Simulation summary

RPBE at r2SCAN's lattice gives N on O's site in wurtzite ZnO (P63mc) (charge -1, C3v symmetry) a ⟨d(N–Zn)⟩ over 4 Zn neighbors of the defect N of 1.907 angstrom.